With DFT-r2SCAN, we obtain for NiAgIn2 (No. 44) a Ni–In nearest-neighbor distance of 2.62 Å and a Ni–Ag nearest-neighbor distance of 2.75 Å.
With DFT-r2SCAN, we obtain for Ta5Nb4Pd (No. 123) a Ta–Nb nearest-neighbor distance of 2.81 Å and a Ta–Pd nearest-neighbor distance of 2.83 Å.
Calculations on La4PtIn12 (Im-3m) with DFT-r2SCAN yield a Pt–In nearest-neighbor distance of 2.74 Å, a smallest indium–indium separation d_min of 3.16 Å and a La–In nearest-neighbor distance of 3.39 Å.
Calculations on NiIn2TiO6 (R3) with r2SCAN+U yield a Ti–O nearest-neighbor distance of 1.91 Å, a Ni–O nearest-neighbor distance of 2.04 Å and an In–O nearest-neighbor distance of 2.09 Å.
With DFT-r2SCAN, we obtain for MgMnAu2 (P4/mmm) a Mn–Au nearest-neighbor distance of 2.78 Å and a Mg–Au nearest-neighbor distance of 2.84 Å.
With DFT-r2SCAN, we obtain for Ca3Sc2HfAs6 (No. 12) a Hf–As nearest-neighbor distance of 2.72 Å, a Sc–As nearest-neighbor distance of 2.76 Å and a Ca–As nearest-neighbor distance of 2.96 Å.
With DFT-r2SCAN, we obtain for Hf2TiRh3 (No. 71) a Ti–Rh nearest-neighbor distance of 2.58 Å and a Hf–Rh nearest-neighbor distance of 2.72 Å.
Calculations on Ta2NbB6 (No. 191) with DFT-r2SCAN yield a smallest boron–boron separation d_min of 1.78 Å, a Ta–B nearest-neighbor distance of 2.43 Å and a Nb–B nearest-neighbor distance of 2.44 Å.